{"formula": "AlSe", "sg": "R3m", "xc": "DFT (r2SCAN)", "electronic permittivity by r2SCAN": 5.60}
{"formula": "LiTbS2", "sg": "R-3m", "xc": "DFT (r2SCAN)", "electronic permittivity by r2SCAN": 5.48}
{"formula": "Sr2SnSe3F2", "sg": "Pnma", "xc": "DFT (r2SCAN)", "electronic permittivity by r2SCAN": 4.83}
{"formula": "Ba3Hf2O7", "sg": "I4/mmm", "xc": "DFT (r2SCAN)", "electronic permittivity by r2SCAN": 4.16}
{"formula": "Rb2AgTaS4", "sg": "Fddd", "xc": "DFT (r2SCAN)", "electronic permittivity by r2SCAN": 3.70}
{"formula": "NaDyW2O8", "sg": "I-4", "xc": "DFT (r2SCAN)", "electronic permittivity by r2SCAN": 3.78}
{"formula": "La10Bi8O27", "sg": "P1", "xc": "DFT (r2SCAN)", "electronic permittivity by r2SCAN": 4.53}
{"formula": "Ba5Ta4O15", "sg": "P-3m1", "xc": "DFT (r2SCAN)", "electronic permittivity by r2SCAN": 4.39}
{"formula": "KNaO", "sg": "P4/nmm", "xc": "DFT (r2SCAN)", "electronic permittivity by r2SCAN": 2.90}
{"formula": "corundum-type Mg4Ta2O9", "sg": "P-3c1", "xc": "DFT (r2SCAN)", "electronic permittivity by r2SCAN": 3.58}
{"formula": "ordered Cd0.5Zn0.5Te0.25Se0.75", "sg": "C2", "xc": "DFT (r2SCAN)", "electronic permittivity by r2SCAN": 6.86}
{"formula": "MgHg2CdS4", "sg": "I-42m", "xc": "DFT (r2SCAN)", "electronic permittivity by r2SCAN": 6.24}